With DFT-LDA, we obtain for a neutral Ni vacancy defect (Vac$_\text{Ni}$) (site 3 of 4) in Mg$_3$Ni$_8$Sn (Cm) (36-atom cell) a density of states within about 0.4 eV of the Fermi level of 0.988 states/eV per atom.

Calculations on Hf-site Ti (Ti$_\text{Hf}$) in a sheet of HfS$_2$ (25% Ti) with WC yield an electron affinity of 5.5 eV.

Calculations on Ba-site Sr (Sr$_\text{Ba}$) (10-fold site) in Ba$_2$CdS$_3$ (Pnma) (1 in 16) with GGA-PBEsol yield a substitution energy of 0.2 eV.

Calculations on a neutral native Cu interstitial (Cu$_\text{i}$) in RuCu$_3$Al$_6$ (P3m1) (40-atom cell, from the pure elements) with GGA-PBEsol yield a defect formation energy of -0.4 eV.

With GGA-PBEsol, we obtain for Nb-site Ta (Ta$_\text{Nb}$) in LaNb$_2$Fe$_9$ (C2/m) (1 in 6) a lattice constant a of 8.368 Å, a lattice constant b of 4.831 Å, a lattice constant c of 8.324 Å, a mean distance from the doped site to its 16 nearest neighbours of 2.849 Å and a change in volume per atom of -0.011 %.

Calculations on N-site P (P$_\text{N}$) (site 1 of 2) in HfNb$_4$MoN$_6$ (R3) (1 in 24) with r²SCAN yield a substitution energy of 3.6 eV.

Calculations on the (100) surface of ZnIn$_2$GeN$_4$ (I-42m) (4.8 Å film) with r²SCAN yield a mean distance to the nearest neighbour of 1.889 Å, a distance between the film's outermost nuclei of 4.363 Å and a shortest distance between two atoms of 1.809 Å.

With r²SCAN+SOC, we obtain for a (110) slab of K2 P1 Rb1 (Fm-3m, cubic) (8.4 Å film) a surface energy of 0.4 J/m2.

With r²SCAN, we obtain for As-site Te (Te$_\text{As}$) (site 3 of 5) in ordered In$_{0.75}$Ga$_{0.25}$As$_{0.625}$Sb$_{0.375}$ (Pm) (1 in 10) a calculated gap between filled and empty levels of 0.000 eV.

With SOGGA11, we obtain for Au-site Ga (Ga$_\text{Au}$) (site 1 of 3) in Mg$_4$YAu$_5$ (P4/mmm) (1 in 20) a substitution energy of 0.8 eV.

With r²SCAN, we obtain for Ti-site Hf (Hf$_\text{Ti}$) in TiNb$_2$Al$_2$ (P4/mbm) (1 in 6) a lattice constant a of 7.047 Å, a lattice constant c of 3.453 Å, a mean distance from the doped site to its 14 nearest neighbours of 3.093 Å and a change in volume per atom of 0.816 %.

With HISS, we obtain for Ta$_4$Nb$_5$ (P-3m1) a calculated band gap of 0.0 eV.